We ran r2SCAN on PBEsol geometries on anti-site disordering in PtSi (#62) (S_LRO = 0.76, versus 1 for the ordered crystal and 0 for random site occupancy) (remark: the perfect host distorts too; the lattice partly rebuilt itself on relaxing; a cell changed shape, which a film might not allow) and found that its approximate Si share of the projected DOS at the Fermi level is 22 % and its approximate Pt share of the projected DOS at the Fermi level is 78 %.

When HfN with an amorphous structure (melt-and-quench method) is calculated with r2SCAN on PBEsol geometries (remark: a learned potential made the glass), the approximate Hf contribution to the projected density of states at the Fermi level is 85 % and the approximate N contribution to the projected density of states at the Fermi level is 15 %.

When Ti randomly substituted for Si in Ti₅Si₃ (#193) (6.2 defects per 100 lattice sites, i.e. 17% of the Si sublattice) is calculated with r2SCAN on PBEsol geometries, the approximate Ti share of the projected DOS at the Fermi level is 99 % and the approximate Si share of the projected DOS at the Fermi level is 1 %.

We ran r2SCAN on PBEsol geometries on randomly placed Ni vacancies in Ni2Al3 (P-3m1) (12.0 per 100 lattice sites, or 30% of the Ni sites) and found that its approximate Al share of the projected DOS at the Fermi level is 26 % and its approximate Ni share of the projected DOS at the Fermi level is 74 %.

When Ni randomly substituted for Al in AlNi (#221) (11.8 defects per 100 lattice sites, i.e. 24% of the Al sublattice) is calculated with r2SCAN on PBEsol geometries (remark: a cell changed shape, which a film might not allow), the approximate Ni share of the projected DOS at the Fermi level is 97 % and the approximate Al share of the projected DOS at the Fermi level is 3 %.

We ran r2SCAN on PBEsol geometries on randomly placed interstitial N atoms in Ta (Im-3m) (6.0 per 100 lattice sites) and found that its approximate Ta share of the projected DOS at the Fermi level is 100 % and its approximate N share of the projected DOS at the Fermi level is 0.0 %.

When anti-site disordering in AlRu (#221) (S_LRO = 0.51, versus 1 for the ordered crystal and 0 for random site occupancy) is calculated with r2SCAN on PBEsol geometries (remark: run without spin, though such a defect may be magnetic), the approximate Ru share of the projected DOS at the Fermi level is 98 % and the approximate Al share of the projected DOS at the Fermi level is 2 %.

We ran r2SCAN on PBEsol geometries on Al₃Zr with an amorphous structure (melt-and-quench method) (remark: a learned potential made the glass) and found that its approximate Al contribution to the projected density of states at the Fermi level is 26 % and its approximate Zr contribution to the projected density of states at the Fermi level is 74 %.

When antisite disorder in Ru2Si (Pnma) (long-range order parameter 0.74, where 1 is ordered and 0 random) is calculated with r2SCAN on PBEsol geometries, the approximate Si share of the projected DOS at the Fermi level is 1 % and the approximate Ru share of the projected DOS at the Fermi level is 99 %.

When C atoms randomly occupying interstitial sites in WSi₂ (#139) (5.8 defects per 100 lattice sites) is calculated with r2SCAN on PBEsol geometries (remark: the interstitials may not be on their most stable site), the approximate W share of the projected DOS at the Fermi level is 78 %, the approximate Si share of the projected DOS at the Fermi level is 18 % and the approximate C share of the projected DOS at the Fermi level is 4 %.

When W randomly substituted for Ta in TaC (#225) (12.0 defects per 100 lattice sites, i.e. 24% of the Ta sublattice) is calculated with r2SCAN on PBEsol geometries, the approximate Ta share of the projected DOS at the Fermi level is 57 %, the approximate C share of the projected DOS at the Fermi level is 15 % and the approximate W share of the projected DOS at the Fermi level is 29 %.

When Rh randomly substituted for Al in AlRh (#221) (6.1 defects per 100 lattice sites, i.e. 12% of the Al sublattice) is calculated with r2SCAN on PBEsol geometries, the approximate Rh share of the projected DOS at the Fermi level is 100 % and the approximate Al share of the projected DOS at the Fermi level is 0.0 %.